Computed values

TaNbN2 (space group Cm), neutral Ta vacancy (site 1 of 2), 24-atom cell by r2SCAN meta-GGA -> mean outward shift of the defect site's first shell of neighbours 0.136 Å, largest shift of a host atom 0.165 Å